First-principles data

According to r²SCAN+rVV10, Rb2MgGeBr6 [Fm-3m] has a heat of formation of -1.48 eV/atom.